First-principles data

formula & system & method & remark & E_TS relative to neutral DB + HCl(g) [eV] \\
\hline
a Si dangling bond (backed by three O) near the interface of SiO2 on the polar faces of 4H-SiC & 4.6 Å into the amorphous SiO2 from interface 1, the Si face, (0001), of 4H-SiC against SiO2, total charge 0, reaction: Si• + HCl → Si-Cl + H & LC-ωPBE & one path at one site in one model; a higher saddle may be missing; not checked against measurements & 0.69 \\
Si dangling bond with mixed back-bonding (two O, one Si) near SiO2-covered Si(001), model 2 & 0.9 Å into the amorphous SiO2 from interface 1, total charge 0, reaction: Si• + HCl → Si-Cl + H & LC-ωPBE & one path at one site in one model; a route with other bond changes is lower; not checked against measurements & 0.96 \\